diamond cubic silicon (#227), germanium-vacancy complex (Ge_Si–V_Si), charge +1, spin 1/2, about Cs symmetry, nucleus: Si with 3 Si at 2.34 to 2.37 Å, 3.86 Å from the atom with the most spin, mean of 2 alike by r2SCAN on HSE06 geometries (remark: sensitive to the k-mesh; rough, as it's sensitive to the k-mesh; the isotropic part lacks core polarization) → isotropic hyperfine constant a(²⁹Si) -27.1 MHz, A_dip(²⁹Si) (A∥ = A_iso + 2A_dip) -1.53 MHz
β-Si3N4 (P63/m), vacancy of N, charge +2, spin 1/2, on the N site with 3 Si at a mean 1.73 Å, about Cs symmetry, nucleus: Si with 3 N at 1.68 Å, 3.49 Å from the atom with the most spin by DD-PBE0 on HSE06 geometries (remark: this charge is never the stable one; the isotropic part lacks core polarization) → isotropic hyperfine constant a(²⁹Si) -85.7 MHz, A_dip(²⁹Si) (A∥ = A_iso + 2A_dip) -13.5 MHz
4H-silicon carbide, fluorine incorporated on the carbon sublattice (F_C), 4H polytype, charge +2, spin 1/2, on the quasi-cubic site of C, about Cs symmetry, nucleus: Si with 4 C at 1.88 to 1.92 Å, 2.9 Å from the atom with the most spin, mean of 2 alike by HSE06 hybrid DFT (remark: this charge is never the stable one; the isotropic part lacks core polarization) → isotropic hyperfine constant a(²⁹Si) -16.6 MHz, A_dip(²⁹Si) (A∥ = A_iso + 2A_dip) -0.77 MHz